- CaLaFeTiO6 (Pc), neutral O vacancy, O-rich: DFT-r2SCAN formation enthalpy 4.6 eV
- monoclinic SnBa2Te3 (C2/c), neutral vacancy on the Ba sublattice, Ba-rich regime: r2SCAN+rVV10 formation enthalpy 5.8 eV
- rhombohedral WMn3O6 (R-3), neutral vacancy on the O sublattice, O-rich regime: r2SCAN+U formation enthalpy 4.8 eV
- tetragonal CrLaAsO (P4/nmm), neutral vacancy on the O sublattice, O-rich regime: DFT-r2SCAN formation enthalpy 5.0 eV
- monoclinic CaGeSe2 (Pm), neutral vacancy on the Ge sublattice, Ge-rich regime: r2SCAN+rVV10 formation enthalpy 0.8 eV
- trigonal Al2Co3Si (P-3m1), neutral vacancy on the Co sublattice, Co-rich regime: DFT-r2SCAN formation enthalpy 1.0 eV
- orthorhombic ordered Mg0.25Cd0.75S (Pmn2_1), neutral vacancy on the S sublattice, S-rich regime: DFT-r2SCAN formation enthalpy 3.1 eV
- AlTaO4 (I41md), neutral O vacancy, O-rich: DFT-r2SCAN formation enthalpy 6.9 eV
- Sr2ScSbO6 (P21/c), neutral O vacancy, O-rich: DFT-r2SCAN formation enthalpy 4.6 eV
- triclinic HgAg2SiTeSe3 (P1), neutral vacancy on the Ag sublattice, Ag-rich regime: r2SCAN+rVV10 formation enthalpy 0.6 eV
- cubic Hf3MgN4 (Pm-3m), neutral vacancy on the N sublattice, N-rich regime: DFT-r2SCAN formation enthalpy 4.0 eV
- Ga2AlN3 (Imm2), neutral Al vacancy, Al-rich: r2SCAN+rVV10 formation enthalpy 9.5 eV
- tetragonal Y2SiTe (I4_1/amd), neutral vacancy on the Te sublattice, Te-rich regime: DFT-r2SCAN formation enthalpy 4.0 eV
- tetragonal hafnium oxysulfide (P4/nmm), neutral vacancy on the Hf sublattice, Hf-rich regime: DFT-r2SCAN formation enthalpy 9.4 eV
- pyrite-type rhodium ditelluride, neutral vacancy on the Te sublattice, Te-rich regime: r2SCAN+rVV10 formation enthalpy 1.8 eV
- MnFeSiO4 (Pnma), neutral O vacancy, O-rich: r2SCAN+U formation enthalpy 5.7 eV
- GeSiTe3 (R-3), neutral Ge vacancy, Ge-rich: r2SCAN+rVV10 formation enthalpy 1.6 eV
- tetragonal CuPd2La (I4/mmm), neutral vacancy on the Cu sublattice, Cu-rich regime: DFT-r2SCAN formation enthalpy 0.1 eV
- orthorhombic SnZrTe4 (Cmc2_1), neutral vacancy on the Sn sublattice, Sn-rich regime: DFT-r2SCAN formation enthalpy 1.5 eV
- cubic spinel zinc gallate, neutral vacancy on the O sublattice, O-rich regime: DFT-PBEsol formation enthalpy 4.9 eV
- Nb2VC2 (R-3m), neutral C vacancy, C-rich: DFT-r2SCAN formation enthalpy 1.0 eV
- orthorhombic TaTlS3 (Pnma), neutral vacancy on the S sublattice, S-rich regime: DFT-r2SCAN formation enthalpy 1.4 eV
- monoclinic Sr3P3N7 (P2/c), neutral vacancy on the N sublattice, N-rich regime: DFT-r2SCAN formation enthalpy 3.8 eV
- trigonal GaGeO3 (P-31m), neutral vacancy on the O sublattice, O-rich regime: DFT-HSE06 formation enthalpy 4.1 eV
- monoclinic FeAs3O9 (Cc), neutral vacancy on the O sublattice, O-rich regime: r2SCAN+U formation enthalpy 1.6 eV
- monoclinic Bi4Rb2Se7 (P2_1/m), neutral vacancy on the Se sublattice, Se-rich regime: r2SCAN+rVV10 formation enthalpy 1.9 eV
- orthorhombic lanthanum yttrium oxide (Ibca), neutral vacancy on the O sublattice, O-rich regime: DFT-HSE06 formation enthalpy 6.5 eV
- orthorhombic PtSm2O4 (Cmce), neutral vacancy on the O sublattice, O-rich regime: DFT-r2SCAN formation enthalpy 3.5 eV
- tetragonal ordered Ta0.5Nb0.5O2 (I4_1/a), neutral vacancy on the Ta sublattice, Ta-rich regime: DFT-r2SCAN formation enthalpy 2.1 eV
- rhombohedral Sn2Ge4Te7 (R-3m), neutral vacancy on the Ge sublattice, Ge-rich regime: r2SCAN+rVV10 formation enthalpy 0.5 eV
- BiPtS (P213), neutral S vacancy, S-rich: DFT-r2SCAN formation enthalpy 1.2 eV
- Pb3CdSe4 (R-3m), neutral Pb vacancy, Pb-rich: r2SCAN+rVV10 formation enthalpy 1.4 eV